According to r2SCAN, CsRbK2O4 [C2] has a formation energy of -1.14 eV/atom.